## amorphous phase of InGaZnO4 (270 K/ps quench), O atom (bonded to 2 In and 2 Zn at 1.97 to 2.21 Å), quenched structure 4, no defects
LAK on r2SCAN geometries results
remark: such values missed their lab check; a learned potential made the glass
¹⁷O NMR quadrupolar coupling parameter C_Q: 2.69 MHz